[PET-OMAD-S (machine-learned potential)] W3Mo2N5 (Cm): heat of formation = -0.40 eV per atom
[r²SCAN] BiSb3Se4Te2 (Pm), sheet, 1 layer (remark: doubtful: it includes the strain energy of another functional's geometry): heat of formation = -0.21 eV per atom
[optB88-vdW] Hf3SSe5 (R3), two-dimensional crystal, 1L: heat of formation = -1.43 eV per atom
[GGA-PBEsol] Ta2MoCo9 (R3m): heat of formation = -0.22 eV per atom
[PBE+D3(BJ)] BiSb3Se2Te4 (Pm): heat of formation = -0.19 eV per atom
[PET-OMAD-S (machine-learned potential)] Hf3Zr2TiC3N3 (P31m): heat of formation = -1.31 eV per atom
[PBE+D3(BJ)] ZrSnSe2S2 (P2/m), two-dimensional crystal, 1L: heat of formation = -0.82 eV per atom
[TPSS] Sc9B3InSn2 (P-3m1) (remark: doubtful: it includes the strain energy of another functional's geometry): heat of formation = -0.57 eV per atom
[r²SCAN] Ca4GeN4 (P2_1/c) (remark: doubtful: it includes the strain energy of another functional's geometry): heat of formation = -0.99 eV per atom
[GGA-PBEsol] TaNb3V2N6 (P3m1) (remark: doubtful: it includes the strain energy of another functional's geometry): heat of formation = -1.32 eV per atom
[LAK] SiGeO4 (C222_1): heat of formation = -2.41 eV per atom
[r²SCAN] CsAlO2 (Fd-3m) (remark: doubtful: it includes the strain energy of another functional's geometry): heat of formation = -2.75 eV per atom
[PET-MAD-S 1.6 (machine-learned potential)] Y3SeS2 (Immm): heat of formation = -2.21 eV per atom
[GGA-PBE] GaInAsBi (R3m): heat of formation = -0.11 eV per atom
[GGA-PBE] ZnHfO3 (R3c): heat of formation = -2.65 eV per atom
[GGA-PBE] Ba3SrF8 (Pm-3m) (remark: doubtful: it includes the strain energy of another functional's geometry): heat of formation = -3.87 eV per atom